Ge₄SeS₃ (#2), lithium interstitial defect, ordered alloy / r2SCAN+rVV10 with HSE06 band edges + a hydrogenic model with r2SCAN's band mass (remark: a lower state may be missing) / (+/0) thermodynamic transition level above the valence band edge 1.59 eV / (+/0) thermodynamic transition level below the conduction band edge 0.03 eV
HCOOH* dissociation to HCOO* + H* on CH₂CHCH₂/Mo(321) with 2.7 CH₂CHCH₂ species/nm², simulation cell of 1.11 nm² in the surface plane / harmonic transition-state theory on rev-vdW-DF2 (remark: this method missed its lab check on clean surfaces' barriers) / log10(kf/s⁻¹) at 200 °C 11.8 / log10(kf/s⁻¹) at 300 °C 12.0 / log10(kf/s⁻¹) at 400 °C 12.1 / log10 of the reverse rate constant in s⁻¹ at 300 °C, per site at unit coverages -0.5
bare β-Si3N4(0001), band of the antisymmetric deformation of CH3 bonded to N (4 modes per cell) at the reacting site after the step SiMe3(NMe2) → SiMe3* + NMe2*, 1.5 nm² cell / rev-vdW-DF2 (remark: not checked against measurements; the product may have lower forms) / IR intensity per cell with the field normal to the surface 16 km/mol
cubic Y2O3 (Ia-3), Hf on Y's site next to interstitial H, charge -1, C1 symmetry, local vibrational mode: the highest of 3 / RPBE at r2SCAN's lattice / harm. freq. 1145 cm⁻¹
bare zinc-blende ZnS(110), C atom (bonded to 3 H and Si; one of 3 alike) of intact adsorbed SiMe3(NMe2), 0.82 nm⁻² coverage / PBEsol ΔSCF on r2SCAN+rVV10 geometries (remark: not checked against measurements) / C 1s core-level shift (CLS) from the C site with 3 H and one Si as nearest neighbors in an isolated DMATMS molecule 0.05 eV
(001)-oriented SrZrO₃/BaZrO₃ perovskite superlattice, alternating 1 and 1 cation planes, zero stress / GGA-PBEsol (remark: not checked against measurements) / ΔE vs. 0.5 SrZrO₃ (perovskite) + 0.5 BaZrO₃ (perovskite) 47.5 meV per formula unit
Pd (Fm-3m), interstitial He, under 1 bar of He, if no compound forms / r²SCAN (remark: not checked against measurements; run without spin, though r2SCAN would give the crystal moments) / base-10 logarithm of the solid solubility of helium at 100 °C in atoms per matrix atom -55.9 / base-10 logarithm of the solid solubility of helium at 400 °C in atoms per matrix atom -33.1 / base-10 logarithm of the solid solubility of helium at 800 °C in atoms per matrix atom -22.5
InP (F-43m) at 6.25% Sc occupancy of the In site (1.2×10²¹ Sc atoms per cm³), without spin-orbit coupling, r2SCAN+rVV10 cell size and shape kept as before doping, periodically spaced neutral dopants / HSE06 on r2SCAN geometries (remark: not checked against measurements) / ε̄ − EV of the second-lowest Sc d level in the conduction band 4.31 eV / onset of the second-lowest Sc d-derived conduction-band level above the VBM 4.27 eV / top of the second-lowest Sc d level in the conduction band above the valence band edge 4.36 eV / occupation of the second Sc d level from the bottom within the conduction band 0.0 % / fraction on the scandium atom of the second-lowest Sc d level in the conduction band 41 %
LaF3(0001), ligand transfer F* + Al(CH3)3 → CH3* + AlF(CH3)2, which hands CH3 to a top La atom (originally bonded to 9 F; already with 1 CH3 in place of as many F), 1.33 nm² cell / r2SCAN+rVV10 (remark: not checked against measurements; the ligand ends on another atom) / reaction energy from the separated reactants to the separated products 0.83 eV / desorption energy of the gaseous reaction product 1.09 eV
polar orthorhombic (Pca21) ZrO₂ with Ga on 9.38% of the cation sites and V on 9.38% of the cation sites, no applied stress, one SQS realization with cell contents Zr₂₆Ga₃V₃O₆₄ / r2SCAN+rVV10 (remark: not checked against measurements; the polar phase is strongly distorted) / tr(ε∞)/3 5.24
θ-alumina (#12), hafnium substituting for aluminum adjacent to an aluminum vacancy, charge 0, spin 1, on the Al site with 4 O at a mean 1.77 Å and the Al site with 4 O at a mean 1.77 Å, about Cs symmetry, nucleus: O with 3 Al at 1.77 to 1.89 Å, 2.49 Å from the atom with the most spin, mean of 2 alike / r2SCAN on HSE06 geometries (remark: the ground state is unsure) / ¹⁷O quadrupole coupling constant 1.39 MHz / Voronoi spin population of the atom 0.117 electrons
Ga_Si substitutional defect near the amorphous SiO₂–amorphous InGaZnO₄ interface, model 2, site in the amorphous SiO₂ film, 5.7 Å off interface 1, CN = 4 (O) / TASK (remark: one site in one model; shallow levels aren't counted) / charge state stable throughout the band gap of amorphous InGaZnO₄ -1 e
reaction Ru(Me-amd)2(CO)2* → Ru(CH3NC(CH3)NCH2)(Me-amd)(CO)2* + H* on Al-terminated RuAl(100) precovered with 1.9 CH3CH(CH2)CH3 per nm², 1.61 nm² cell, Me-amd: N,N'-dimethylacetamidinate / harmonic transition-state theory on optB88-vdW//rev-vdW-DF2 (remark: the same calculation in rev-vdW-DF2 missed its lab check on clean surfaces' barriers; may be too fast, as any rise to the separated fragments isn't counted) / log10(kf/s⁻¹) at 200 °C 0.7 / log10(kf/s⁻¹) at 300 °C 2.7 / log10(kf/s⁻¹) at 400 °C 4.2
interstitial H near the interface of HfO2/SiO2 on Si(110), 3.4 Å into the Si from interface 1, the upper (110) face of Si against SiO2, bonded to 2 Si at charge +1, bonded to 1 Si at charge -1, Fermi level at the VBM of Si, against H2 molecules / HSE (remark: one site in one model; not checked against measurements) / formation energy of the +1 charge state 0.76 eV / formation energy of the 0 charge state 1.65 eV
the aqueous cleavage of the Si-N bond of SiF3-NHSiH3 (a cluster model of silicon nitride) by F⁻, 6 further explicit waters, etchant at 1 mol/L, associative path / r2SCAN-D4/SMD//B3LYP-D4 (remark: this method missed its lab check; in ωB97M-V/SMD it lies below a neighboring minimum, so is no barrier from that side) / ΔG(isolated reactants → TS4 with 2 H transfers) at 25 °C -30.6 kJ mol⁻¹
orthorhombic antimony trisulfide, nitrogen interstitial defect / HSE (remark: a lower state may be missing; a charge may not be stable; this method missed its lab check) / (4+/3+) thermodynamic transition level above the valence band edge 0.43 eV / (4+/3+) thermodynamic transition level below the conduction band edge 1.41 eV
a-In-Zn-O (cation ratio In:Zn = 1:3), O atom (bonded to 4 Zn; 3.89 Å from the defect) at an O vacancy holding two H (charge +2; as one H on metal and a hydroxyl; the missing O was bonded to 1 In and 3 Zn; nearest metals In at 1.9 Å, Zn at 2.2 Å, Zn at 2.2 Å, Zn at 2.3 Å and In at 3.3 Å) / r²SCAN (remark: such values missed their lab check; a learned potential made the glass) / C_Q (e²qQ/h) of ¹⁷O 3.49 MHz / quadrupole asymmetry parameter η 0.14
the gas-phase reaction Ca(OAc)2 → Ca(OAc) + OAc / CCSD(T)//PBE0-D3(BJ) (remark: not checked against measurements; the program warned about an electronic state) / bond dissociation enthalpy, ΔH_298 555.8 kJ mol⁻¹
bare monoclinic WO3(001), etch step *W + *OH + HCl(g) → *W-Cl + H2O(g) (HCl turning OH into H2O; once the site has reacted with 1 HCl), 1.08 nm² cell / rev-vdW-DF2//r2SCAN+rVV10 (remark: not checked against measurements) / pre-reaction adsorption energy, negative for a bound state -0.59 eV / reaction energy from the separated reactants to the separated products 1.51 eV / reaction energy from the separated reactants to the adsorbed products, before desorption -0.60 eV
α-cristobalite SiO2(101) with 4.9 OCH3 per nm², O atom (in CO; bonded to C) of reacted CO (turned into C2H3O (with CH3 from the slab, on O)), coverage 0.61 per nm² / HSE06 ΔSCF on r2SCAN+rVV10 geometries (remark: not checked against measurements; other products may be lower) / O 1s core-level shift (CLS) from the line of O bound to C in gas-phase CO -6.02 eV
an extra Zn atom in amorphous Zr2Al2O7, Fermi level at mid-gap / PBEsol on r2SCAN geometries (remark: not checked against measurements; a learned potential made the glass) / minimum-energy charge state q 2 e
Cl adatom on bare MgO(100) / GGA-PBEsol (remark: not checked against measurements) / adsorption energy relative to the free atom (negative = bound) -1.505 eV
[Ir(C₂H₄NO₂)(H₂O)₄]²⁺(aq), octahedral, singlet, ligand bound by 1 amine N and 1 carboxyl O; ligand, in any protonation state: glycinate / ωB97M-V/SMD//B3LYP-D4 with 12 explicit outer waters / net IAO charge on the outer-sphere waters 0.64 e
shorted metal-ferroelectric-metal structure of Pca2_1 Hf₀.₅Zr₀.₅O₂(001) with Ti-terminated TiN(111) as top and bottom electrodes, 8 cation planes thick, ordered alloy, rock-salt TiN strained to fit the film, abrupt single-domain model, polarization counted from cubic fluorite, with Nb in place of all the outermost cations and 1/2 O added for each outermost cation at its top interface, polarized away from the top interface, at the interface that the polarization points away from / r2SCAN+rVV10 (remark: not checked against measurements; the film became distorted at an interface; the film reconstructed here) / distance between the film's outermost cation plane and the first electrode plane 2.57 Å / Δz_buckling (first electrode layer) 0.25 Å / QTAIM charge per unit area on the closer half of the electrode 10.14 e/nm² / Bader atomic charge averaged over the film's outermost O atoms -1.35 e / max. height of film O above the film's terminating cation layer 1.46 Å